With BEEF-vdW, we obtain for tetragonal Hg3SeTe2 (I-4m2) (-0.75% uniaxial deformation along [100]) a lowest optical phonon frequency at Γ (imaginary shown as negative) of 10.21 cm⁻¹.
With PET-OMat-S (machine-learned potential), we obtain for orthorhombic LaSc2InN4 (lanthanum scandium indium nitride) (Pmmm) a lowest optical phonon frequency at Γ (imaginary shown as negative) of -228.2 cm⁻¹.
With rVV10, we obtain for tetragonal oxygen (P42/mnm) (under 1.5 GPa) (remark: doubtful: two programs disagree under rVV10) a lowest optical phonon frequency at Γ (imaginary shown as negative) of -30.27 cm⁻¹.
Calculations on rhombohedral RbGaH (rubidium gallium hydride) (R-3m) with MACE-MPA-0 (machine-learned potential) (remark: doubtful: it relaxed to a cell whose proportions differ from the given one's by over 8%) yield a lowest optical phonon frequency at Γ (imaginary shown as negative) of 67.92 cm⁻¹.
Calculations on α-Bi2O5Se (+3% (001) biaxial strain) with r2SCAN+D3(BJ) yield a lowest optical phonon frequency at Γ (imaginary shown as negative) of 17.20 cm⁻¹.
Calculations on monoclinic TiNbSe4 (titanium niobium selenide) (P2/m) (+2% (001) biaxial strain) with r2SCAN+D3(BJ) yield a lowest optical phonon frequency at Γ (imaginary shown as negative) of 96.71 cm⁻¹.
Calculations on tetragonal CsCo2P2 (cesium cobalt phosphide) (I4/mmm) (+1.6% uniaxial deformation along [001]) with PBEsol yield a lowest optical phonon frequency at Γ (imaginary shown as negative) of 71.71 cm⁻¹.
Calculations on α-AuTi3 (Pm-3m) with PBEsol yield a lowest optical phonon frequency at Γ (imaginary shown as negative) of 149.0 cm⁻¹.
Calculations on CdHg2ZnS4 (Cm) (-1.5% uniaxial strain along [100]) with HISS+SOC yield a lowest optical phonon frequency at Γ (imaginary shown as negative) of 27.98 cm⁻¹.
Calculations on Sr3SeTe2 (P-3m1) with PET-MAD-S 1.6 (machine-learned potential) yield a lowest optical phonon frequency at Γ (imaginary shown as negative) of 65.59 cm⁻¹, an isotropic average of the lattice thermal conductivity tensor at 300 K of 5.372 W/mK, a κ_lat ⊥ c at 300 K of 5.250 W/mK, a c-axis κ_lat at 300 K of 5.615 W/mK and a directionally averaged lattice thermal conductivity at 300 K without isotope scattering of 5.508 W/mK.
With vdW-DF-cx, we obtain for RbIrS2 (R-3m) a lowest optical phonon frequency at Γ (imaginary shown as negative) of 86.29 cm⁻¹.
With r²SCAN, we obtain for cubic Li-In compound Li3In (Fm-3m) (under 3 GPa) a lowest optical phonon frequency at Γ (imaginary shown as negative) of 229.1 cm⁻¹.
Calculations on La2SeF2Cl2 (R-3m) (-2.4% uniaxial strain along [1-100]) with r2SCAN+D3(BJ) yield a lowest optical phonon frequency at Γ (imaginary shown as negative) of 54.67 cm⁻¹.
Calculations on Ge2Sn2S3Se (R3m) with PET-OMAD-S (machine-learned potential) yield a lowest optical phonon frequency at Γ (imaginary shown as negative) of 44.52 cm⁻¹.
With rVV10, we obtain for rhombohedral C5N4 (R3c) (under 1.5 GPa) a lowest optical phonon frequency at Γ (imaginary shown as negative) of 71.12 cm⁻¹.
With PET-OMAD-S (machine-learned potential), we obtain for CdZnPb2As4 (I-4) (on the lattice of CdZnPb2Sb4) a lowest optical phonon frequency at Γ (imaginary shown as negative) of 45.43 cm⁻¹.
Calculations on tetragonal Cd3ZnS4 (cadmium zinc sulfide) (I-42m) with MACE-MPA-0 (machine-learned potential) yield a lowest optical phonon frequency at Γ (imaginary shown as negative) of 56.01 cm⁻¹.
Calculations on Hg4Se3Te (R3m) (-2.4% biaxial strain in the (11-20) plane) with Stillinger-Weber (force field) yield a lowest optical phonon frequency at Γ (imaginary shown as negative) of 28.38 cm⁻¹.
Calculations on cubic AsCu3S4 (P-43m) (+0.8% (001) biaxial strain) with r²SCAN yield a lowest optical phonon frequency at Γ (imaginary shown as negative) of 79.02 cm⁻¹.
Calculations on tetragonal Ta-W compound Ta2W5 (I4/mmm) with HSE06 yield a lowest optical phonon frequency at Γ (imaginary shown as negative) of 73.26 cm⁻¹.
With LDA, we obtain for Cu3Au-type Pt3Zr (+0.75% (001) biaxial strain) a lowest optical phonon frequency at Γ (imaginary shown as negative) of 117.1 cm⁻¹.
With PET-MAD-S 1.6 (machine-learned potential), we obtain for La3Y3Bi3Te2Se (Cm) (at 3 GPa) a lowest optical phonon frequency at Γ (imaginary shown as negative) of 40.35 cm⁻¹.
Calculations on tetragonal Fe-Ga compound Fe4Ga3 (I4/mmm) with r²SCAN yield a lowest optical phonon frequency at Γ (imaginary shown as negative) of 104.2 cm⁻¹.
Calculations on rhombohedral Cd2Mg3S2Te3 (R3m) (+2% (0001) biaxial strain) with PET-MAD-S 1.6 (machine-learned potential) yield a lowest optical phonon frequency at Γ (imaginary shown as negative) of 23.15 cm⁻¹.